According to r2SCAN on HSE06 geometries, substitutional silicon on the aluminum site complexed with substitutional boron on the aluminum site (SiAl–BAl) in AlN (charge 0, spin 1/2, about C1 symmetry, nucleus: N with 1 B at 1.59 Å and 3 Al at 1.90 to 1.92 Å, 1.59 Å from the atom with the most spin) has a quadrupole coupling eQVzz/h of ¹⁴N of 1.43 MHz and a net spin on the atom (in its Voronoi cell) of 0.045 electrons. According to HSE06 hybrid DFT, substitutional cobalt on the tin site (CoSn) in cassiterite (SnO2) (charge +1, spin 1, about C2v symmetry, nucleus: Sn with 6 O at 2.04 to 2.13 Å, 3.58 Å from the atom with the most spin, mean of 2 alike) (remark: the ground state is unsure; the isotropic part lacks core polarization) has an isotropic ¹¹⁹Sn hyperfine coupling a of -7.79 MHz and an axial ¹¹⁹Sn hyperfine coupling b (A∥ = a + 2b) of 0.67 MHz.